Simulation summary

O vacancy with one H inside, in amorphous InWO (cation ratio In:W = 14:1), Fermi level at the conduction band minimum, against ½O2 and ½H2 / HSE06 (relaxed in HSE06) (remark: a learned potential made the glass; not checked against measurements; single trapped electrons weren't searched, and may be lower in hybrids; some of its traps are shallow in r2SCAN, and may ionise in a larger cell; at some sites another trap is over 1 eV lower) / formation energy spread (1σ) over sites at charge -1 0.64 eV
V_Ga near the interface of Si3N4 on polar Al0.25Ga0.75N surfaces, 3.2 Å into the Al0.25Ga0.75N from interface 1, the metal face, (0001), of Al0.25Ga0.75N against Si3N4 / r²SCAN (remark: one site in one model; the defect moves or rebonds away from this site; the same calculation in HSE06 missed its lab check) / thermodynamic charge transition level ε(+3/0) referenced to the Al0.25Ga0.75N valence band maximum 0.25 eV
zincblende GaAs [F-43m], arsenic-site silicon neighboring a missing arsenic atom (Si_As–v_As), in its lowest form at each charge / DD-r2SCAN / transition level (+2/0) above Ev 0.23 eV / d(ET − EV)/dp, +2/0 level -93 meV/GPa / linear pressure coefficient of E_CBM − ε(+2/0) 207 meV/GPa
interstitial O atom close to the interface between SiO2 and 4H-SiC(1-100), 0.0 Å into the 4H-SiC from interface 2, bonded to 2 Si at charge +1, bonded to 2 Si at charge -2 / HISS (remark: one site in one model; the defect moves or rebonds away from this site; the same calculation in HSE06 missed its lab check) / thermodynamic charge-state transition energy (0/-2) measured from the valence band top of 4H-SiC 3.13 eV
aqueous SiF2-NH in the ring SiF2NH(SiH2NH)3, before any attack on the bond shown by the dash / B3LYP-D4/C-PCM / r(Si–N_leaving) 1.690 Å
reaction AlH3(N(CH3)3)* → AlH3* + N(CH3)3* on Al-terminated γ-TiAl(110) precovered with 7.3 Br per nm², 1.37 nm² cell / optB88-vdW//rev-vdW-DF2 (remark: the same calculation in rev-vdW-DF2 missed its lab check on clean surfaces' barriers; the surface itself rearranges; the layer rearranges into a lower form than its reference; an adsorbed state may be short-lived; it may split as it lands; the layer has a lower arrangement that the search missed; the barrier may be too high, as the path starts above the reactants' lowest state; the saddle has no imaginary mode on a rigid slab; counts from the reactant's rearranged layer; the top may be too high, as its layer is in a higher form than the reactant's; may include a further rebuilding of the surface) / activation energy (Ea) relative to the adsorbed reactant state 1.21 eV
the reaction Si3H8* → SiH3SiH2SiH2* + H* on Si-terminated tetragonal MoSi2(112) precovered with 14.5 F per nm², 1.24 nm² cell / harmonic transition-state theory on r2SCAN+rVV10//rev-vdW-DF2 (remark: the same calculation in rev-vdW-DF2 missed its lab check on clean surfaces' barriers; the layer has a lower arrangement that the search missed; the barrier may be far too high, as the path may not begin at the reactant's lowest pose; the surface itself rearranges; counts from the reactant's rearranged layer; the top may be too high, as its layer is in a higher form than the reactant's; may include a further rebuilding of the surface) / log10 of the unblocked reaction probability per gas-surface encounter at 300 °C (no blocking by the layer) -14.5
Cu3Al [Pmmn], isolated [100] nanowire with a diameter of 0.94 nm, made, with the a axis shorter than b, 24 atoms per repeat, as Al6Cu18, 300 K, current along the wire / PBEsol on rescaled r2SCAN geometries (remark: not checked against measurements) / ballistic conductance Gb 8.56 G₀ / ballistic conductance per unit cross-sectional area 0.966 ×10¹⁵ S/m² / ballistic G/A as a fraction of the bulk value 0.915 / σ/σ_bulk (same constant τ) 0.829
bare Ru(0001), band of the up-and-down vibration of H bonded to three Ru (mixed with the in-plane vibration of H bonded to three Ru; 3 modes per cell) at the reacting site after the step SiH3* → SiH2* + H* (earlier: SiH4 dissociates at its bond to H), 1.0 nm² cell / rev-vdW-DF2 (remark: such values missed their lab check in r2SCAN+rVV10; other bonds also changed, which the equation doesn't show; the product may have lower forms) / intensity-weighted band centre (harmonic) 1251 cm-1
amorphous sp²-bonded BN, reaction B-N + H2S → B-SH + H-N of one molecule with one B-N bond, lowest found in a search over such bonds / r2SCAN+rVV10 (remark: barely checked against measurements; the glass is a bond-switching model; probably about 0.2 eV too low, to judge by coupled cluster on molecules) / relative TS energy ΔETS (w.r.t. the gas-phase reactant and guest-free glass) 0.11 eV
corundum (Al2O3), aluminum-site yttrium neighboring an oxygen interstitial (Y_Al–O_i), charge -1, spin 1/2, about C1 symmetry, nucleus: O with 4 Al at 1.85 to 1.98 Å, 2.23 Å from the atom with the most spin / HSE06 (remark: this charge is never the stable one) / principal component of A(¹⁷O) with the smallest absolute value -16.1 MHz / intermediate-magnitude principal value of the ¹⁷O hyperfine tensor -16.2 MHz / principal component of A(¹⁷O) with the largest absolute value -34.4 MHz / A_iso^core(¹⁷O) 4.48 MHz
α-cristobalite SiO2(101) with 4.9 single silanols per nm², C atom (in C10H10O3Y; bonded to H, 2 C and Y; C-C 1.41 to 1.42 Å, C-Y 2.61 Å; one of 7 alike) of the adsorbed product of the step O-Y(C5H5)2* + O3 → O-Y(C5H5)(C5H5O3)* (earlier: YCp3 binds at O-H and loses Cp as CpH), coverage 0.61 per nm² / HSE06 ΔSCF on r2SCAN+rVV10 geometries (remark: its lab check passed, but had no case like this; the product may have lower forms) / binding energy Eb of the carbon 1s level with respect to the vacuum level of the surface without adsorbates (calibrated to one measured line) 289.60 eV
gas-phase ion-pair formation e⁻ + BF3(PMe3) → BF2(PMe3)⁺ + F⁻ + e⁻ / CCSD(T)//ωB97X-D3(BJ) (remark: not checked against measurements) / Eth (thermochemical, 0 K) 8.46 eV
Ru at the coincidence interface of Rh(111) with Si-terminated 3C-SiC(111), one solute atom per 0.75 nm², matched at 4:3 surface cells, rotated by 30°, SiC strained by 0.7% and 0.7% / r²SCAN (remark: not checked against measurements; an idealized interface, with no sites tried inside the SiC; the conductor would break within itself first) / solute segregation energy to the free Rh fracture surface relative to a substitutional site in bulk Rh (negative if bound) -0.10 eV
amorphous indium gallium oxide with an atomic In:Ga ratio of 1:5, Ga atom (bonded to 5 O; to 4 O without the defect; 3.82 Å from the defect) at an O vacancy (charge +2; the missing O was bonded to 3 Ga; nearest metals Ga at 1.6 Å, Ga at 2.4 Å, Ga at 3.1 Å, In at 3.3 Å and Ga at 3.6 Å) / LAK on r2SCAN geometries (remark: such values missed their lab check; a learned potential made the glass; includes a lasting rearrangement of the glass; the sign means little, as η is near 1) / ⁷¹Ga quadrupolar coupling constant C_Q -17.9 MHz
a single Ir adatom at an A step (with a square microfacet) of Ag(111) / PBEsol (remark: the same calculation in r2SCAN+rVV10 missed its lab check on barriers; the adatom is metastable, as it's lower once it enters or rearranges the surface) / Ea for hopping on the upper terrace 0.139 eV / activation energy for adatom hopping along the foot of the step 0.722 eV / energy barrier for an adatom at the upper step edge to hop down to the lower terrace 1.169 eV / ES barrier for descent by hopping, E_saddle(step) − E_saddle(terrace) 0.883 eV / step-down diffusion barrier via atomic exchange, relative to the upper-edge site 0.043 eV / ES barrier for descent by exchange, E_saddle(step) − E_saddle(terrace) -0.243 eV